With r2SCAN+rVV10 and r2SCAN, we obtain for AgBO2 (space group C2/c, #15) a frequency of the strongest IR mode of 842 1/cm, a highest infrared intensity among the vibrational modes of 1344 km/mol, a combined IR intensity of all vibrational modes of 2626 km/mol and a largest ωLO among the polar modes of 1157 1/cm.